rock-salt NaBr, under 6 GPa pressure / GW (G0W0@PBE) / calculated band gap: 7.0 eV [experiment: NaBr (NaCl structure, Fm-3m) at ambient pressure: band gap = 7.5 eV]
GeZr2O6 (space group C2) / HSE06 / calculated band gap: 6.1 eV